Calculated properties

r2SCAN on r2SCAN+rVV10 geometries gives a Cl atom (bonded to Mo, and to Ti of the surface; accepting an H bond from O; one of 2 alike) of intact adsorbed MoCl5 on O-terminated TiN(111) (1 ML of O on the sites of the next N layer, with H on one third of the O atoms) (coverage 1.08 per nm²) (remark: an idealized termination; may be in another magnetic state; a bond of the surface opens) a Bader charge of Cl (ground state) of -0.61 e, a Bader charge of Cl (with the core hole, counting its charge) of 0.00 e, an adsorbate's gain of Bader electrons with the core hole (which overstates the charge transfer) of 0.70 and a range of the initial-state Cl 2p3/2 shifts over the like atoms (highest less lowest) of 0.06 eV.
r2SCAN on r2SCAN+rVV10 geometries gives a Cl atom (in Cl5Si2; bonded to Si; Cl-Si 2.17 Å) of reacted Si2Cl6 (split into Cl5Si2 (on Hf and O) and Cl (on Hf)) on hydroxylated monoclinic HfO₂ (1̄11) facet with 2.3 terminal OH and 2.3 μ-OH groups per nm² (coverage 0.76 per nm²) (remark: other products may be lower) a Bader charge of Cl (ground state) of -0.74 e, a Bader charge of Cl (with the core hole, counting its charge) of 0.01 e and an adsorbate's gain of Bader electrons with the core hole (which overstates the charge transfer) of 0.18.
r2SCAN on r2SCAN+rVV10 geometries predicts that a Cl atom (bonded to Si; one of 2 alike) of intact adsorbed SiCl4 on hydroxylated MgO(111) (13.1 bridging OH/nm²) (coverage 1.09 per nm²) (remark: a bond of the surface opens) has a Bader charge of Cl (ground state) of -0.74 e, a Bader charge of Cl (with the core hole, counting its charge) of 0.01 e, an adsorbate's gain of Bader electrons with the core hole (which overstates the charge transfer) of 0.12 and a range of the initial-state Cl 2p3/2 shifts over the like atoms (highest less lowest) of 0.11 eV.
r2SCAN on r2SCAN+rVV10 geometries predicts that a Cl atom (in Cl2H2MoO2; bonded to Mo) of the adsorbed product of the step O-MoCl3(OH)* + H2O → O-MoCl2(OH)2* + HCl (earlier: MoCl5 binds at O-H and loses Cl as HCl, then H2O replaces the grafted group's Cl with OH, releasing HCl) on α-cristobalite SiO2(101) with 4.9 single silanols per nm² (coverage 0.61 per nm²) (remark: the product may have lower forms) has a Bader charge of Cl (ground state) of -0.47 e, a Bader charge of Cl (with the core hole, counting its charge) of 0.13 e and an adsorbate's gain of Bader electrons with the core hole (which overstates the charge transfer) of 0.20.
r2SCAN on r2SCAN+rVV10 geometries gives a Cl atom (in Cl3Hf; bonded to Hf) of the adsorbed product of the step HfCl4 → HfCl3* + Cl* on clean rutile SnO₂(110) (coverage 0.78 per nm²) (remark: the product may have lower forms) a Bader charge of Cl (ground state) of -0.58 e, a Bader charge of Cl (with the core hole, counting its charge) of 0.13 e and an adsorbate's gain of Bader electrons with the core hole (which overstates the charge transfer) of 0.29.
r2SCAN on r2SCAN+rVV10 geometries predicts that a Cl atom (bonded to Si, and to Ni of the surface; one of 2 alike) of intact adsorbed SiH2Cl2 on pristine NiSi(010) in the Pnma setting with b as the smallest lattice parameter (coverage 0.89 per nm²) (remark: the thin slab distorts; the surface is metastable, as it has a lower form; at best metastable, as a reacted form is lower) has a Bader charge of Cl (ground state) of -0.68 e, a Bader charge of Cl (with the core hole, counting its charge) of -0.07 e and an adsorbate's gain of Bader electrons with the core hole (which overstates the charge transfer) of 0.60.
r2SCAN on r2SCAN+rVV10 geometries predicts that a Cl atom (in Cl4Mo; bonded to Mo, and to Ru of the surface; one of 2 alike) of the adsorbed product of the step MoCl5 → MoCl4* + Cl* on bare Ru(0001) (coverage 0.99 per nm²) (remark: the product may have lower forms) has a Bader charge of Cl (ground state) of -0.56 e, a Bader charge of Cl (with the core hole, counting its charge) of -0.02 e and an adsorbate's gain of Bader electrons with the core hole (which overstates the charge transfer) of 0.66.
r2SCAN on r2SCAN+rVV10 geometries predicts that a Cl atom (bonded to Al) of gaseous aluminium monochloride (AlCl) (isolated molecule) has a Bader charge of Cl (ground state) of -0.83 e and a Bader charge of Cl (with the core hole, counting its charge) of -0.01 e.
r2SCAN on r2SCAN+rVV10 geometries predicts that a Cl atom (in Cl3Ti; bonded to Ti; Cl-Ti 2.22 Å) of reacted TiCl4 (split into Cl3Ti (on Al and O) and Cl (on Al)) on bare amorphous Al2O3 (coverage 0.90 per nm²) (remark: one small patch, and a learned potential made the glass; other products may be lower) has a Bader charge of Cl (ground state) of -0.53 e, a Bader charge of Cl (with the core hole, counting its charge) of 0.10 e and an adsorbate's gain of Bader electrons with the core hole (which overstates the charge transfer) of 0.22.
r2SCAN on r2SCAN+rVV10 geometries predicts that a Cl atom (bonded to 2 Zn of the surface) of reacted HCl (split into Cl (on Zn) and H (on O)) on bare amorphous InGaZnO4 (coverage 0.86 per nm²) (remark: one small patch, and a learned potential made the glass; other products may be lower) has a Bader charge of Cl (ground state) of -0.62 e, a Bader charge of Cl (with the core hole, counting its charge) of 0.07 e and an adsorbate's gain of Bader electrons with the core hole (which overstates the charge transfer) of 0.31.
r2SCAN on r2SCAN+rVV10 geometries predicts that a Cl atom (in Cl3Si; bonded to Si, and to Al of the surface) of reacted SiCl4 (split into Cl3Si (on Al and N) and Cl (on Al)) on bare, unpassivated (101̄0) AlN (coverage 1.08 per nm²) (remark: other products may be lower) has a Bader charge of Cl (ground state) of -0.80 e, a Bader charge of Cl (with the core hole, counting its charge) of -0.07 e and an adsorbate's gain of Bader electrons with the core hole (which overstates the charge transfer) of 0.18.
r2SCAN on r2SCAN+rVV10 geometries predicts that a Cl atom (bonded to 3 Mo of the surface; one of 2 alike) of reacted SOCl2 (split into S (on Mo), O (on Mo) and 2 × Cl (on Mo)) on bare (110)-oriented molybdenum surface (coverage 0.89 per nm²) (remark: other products may be lower) has a Bader charge of Cl (ground state) of -0.64 e, a Bader charge of Cl (with the core hole, counting its charge) of -0.12 e, an adsorbate's gain of Bader electrons with the core hole (which overstates the charge transfer) of 0.50 and a range of the initial-state Cl 2p3/2 shifts over the like atoms (highest less lowest) of 0.07 eV.
r2SCAN on r2SCAN+rVV10 geometries gives a Cl atom (in ClMoO2; bonded to Mo) of the adsorbed product of the step Si-H* + MoO2Cl2 → Si-MoO2Cl* + HCl on hydrogen-terminated silicon (111) with one hydrogen atom on each outermost silicon atom (coverage 0.87 per nm²) (remark: the product may have lower forms) a Bader charge of Cl (ground state) of -0.51 e.
r2SCAN on r2SCAN+rVV10 geometries gives a Cl atom (bonded to Si) of intact adsorbed SiCl4 on bare (111)-oriented iridium surface (coverage 0.98 per nm²) (remark: at best metastable, as a reacted form is lower; a charge-transfer final state, so the main line may lie higher) a Bader charge of Cl (with the core hole, counting its charge) of -0.05 e and an adsorbate's gain of Bader electrons with the core hole (which overstates the charge transfer) of 0.74.
r2SCAN on r2SCAN+rVV10 geometries predicts that a Cl atom (bonded to Al of the surface; one of 4 alike) of intact adsorbed SnCl4 on bare, unpassivated (110) NiAl (coverage 1.08 per nm²) (remark: partly dissociated, with a bond stretched by over 18%; at best metastable, as a reacted form is lower) has a Bader charge of Cl (ground state) of -0.77 e, a Bader charge of Cl (with the core hole, counting its charge) of -0.10 e and an adsorbate's gain of Bader electrons with the core hole (which overstates the charge transfer) of 0.49.
r2SCAN on r2SCAN+rVV10 geometries predicts that a Cl atom (bonded to O and Zr of the surface; accepting an H bond from O) of reacted Cl2 (split into Cl (on Zr) and ClHO (with OH from the slab, on Zr)) on hydroxylated monoclinic ZrO2(-111), with 4.5 bridging OH per nm² (coverage 0.75 per nm²) (remark: other products may be lower; less sure, as electrons probably drifted into a level that the hole pulls down) has a Bader charge of Cl (with the core hole, counting its charge) of 0.47 e and an adsorbate's gain of Bader electrons with the core hole (which overstates the charge transfer) of 0.51.